{"formula": "Mn substituting for Co at the Σ3 (112)[1-10] symmetric tilt boundary in fluorite CoSi2", "case": "solute swapped for a Co atom 3.2 Å from the plane of the boundary, one per 1.04 nm² of boundary area", "xc": "r2SCAN", "remark": "not checked against measurements", "segregation energy from a substitutional site in bulk CoSi2 (negative if bound) [eV]": 0.03}
{"formula": "Si-site Mg at the coincidence heterointerface of CoSi2(111) (Si termination) with Si3N4(0001) (β phase)", "case": "1 solute per 0.49 nm², 4:1 surface unit cell match, twist angle 0°, Si3N4 strain -1.2% and -1.2%", "xc": "r2SCAN", "remark": "not checked against measurements; an idealized interface, with no sites tried inside the Si3N4; depends on the coverage, as the cell is narrow", "segregation energy from a substitutional site in bulk CoSi2 (negative if bound) (most stable site) [eV]": -0.60}